HSE06 run on an O vacancy with added F near the interface of amorphous Al2O3 on amorphous InGaZnO4, 2.4 Å into the amorphous InGaZnO4 from interface 1 (remark: one site in one model; not checked against measurements) finished: energy required to remove the F atom to a free neutral atom at fixed defect charge +1 = 5.96 eV
r2SCAN run on O vacancy with added F near the amorphous SiO₂/amorphous InGaZnO₄ interface, 2.2 Å deep in a-InGaZnO₄, measured from interface 2 (remark: one site in one model; the defect moves or rebonds away from this site; an unsure charge correction; a lower structure may be missing; not checked against measurements) finished: binding energy with respect to atomic F (positive = exothermic binding) at EF = EV of amorphous InGaZnO₄ = 3.57 eV, F binding energy with EF at midgap of a-InGaZnO₄ (free-atom reference, positive = bound) = 4.32 eV, fluorine binding energy (positive when bound, relative to the free atom) for EF at the bottom of the conduction band of amorphous InGaZnO₄ = 5.08 eV
r2SCAN run on regular C-C bond with added F near the interface of SiO2 on the polar faces of 4H-SiC (model 4), in the 4H-SiC, 1.1 Å away from interface 1 with SiO₂, Si face (0001) (remark: one site in one model; the passivant doesn't stay bonded at the defect; not checked against measurements) finished: energy required to remove the F atom to a free neutral atom at fixed defect charge -1 = 5.49 eV, F binding energy Eb (free-atom reference, positive if bound, EF at 4H-SiC midgap) = 3.04 eV, fluorine binding energy referenced to the isolated atom in the n-type limit (Fermi energy at the CBM of 4H-SiC, positive if favorable) = 4.34 eV